When the (10-10) surface of Na3Ba3PBi2 in P-62m (21.7 Å film) is calculated with r²SCAN+SOC (remark: doubtful: it includes the strain energy of another functional's geometry), the surface energy per unit area is 0.6 J/m².
We ran HSE06 on a (010) slab of Bi₃SbTe₆ in #11 (4.3 Å slab) (remark: doubtful: it includes the strain energy of another functional's geometry) and found that its surface energy per unit area is 0.2 J/m².
When a (001) slab of W₂Sc₂C₃ in #12 (15.5 Å slab) is calculated with PBEsol, the surface energy per unit area is 2.4 J/m².
When the (010) surface of RhCu5 in C2/m (3.6 Å film) is calculated with PBEsol, the surface energy per unit area is 2.0 J/m².